Calculated properties

[DFT (r2SCAN)] NaV3(PO4)3 (space group Ima2), (110) surface, ending in Na over 2 O, V, O and 2 P and, on the other side, ending in Na over 2 O, O and 2 P: surface energy γ̄ (mean of top and bottom surfaces) = 1.01 J m-2, average isotropic surface stress (positive = tensile) = 0.1 N/m
[r2SCAN with HSE06 band edges] pyrite-type MgSe2 (space group Pa-3), Cl on Se's site, in the growth that favours it most (remark: further charges may be stable): energy of defect formation with the Fermi level at the gap centre = 1.14 eV
[r2SCAN with HSE06 band edges] Na2PtH6 (space group Fm-3m), interstitial Na, in equilibrium with the phases into which the crystal would decompose: formation energy (charge +1, Fermi level at VBM) = -3.07 eV, formation energy (charge 0, Fermi level at VBM) = 1.40 eV
[DFT (r2SCAN)] tetragonal Li2AuSn2 (space group No. 141), (101) surface plane, Sn termination above Li: half the trace of the surface stress tensor (tensile positive) = 0.3 N/m